Simulation summary

With HSE06-D3(BJ)//r2SCAN+rVV10, we obtain for an inhibitor layer of pyrrole (bound by pyrrole + OH* → C4H4N* + H2O) on non-crystalline SiO₂ with 4.1 surface OH groups per square nanometer (A = 1.45 nm² per cell) (remark: r2SCAN+rVV10 missed its lab check on layers' densities and losses; one patch of a glass that a learned potential made; the full layer is unfavourable at 200 °C and 100 Pa; the slab has a lower form; this layer may not form) a saturation coverage (until sites run out or further molecules gain over 0.6 eV less than the first) of 2.8 molecules per nm².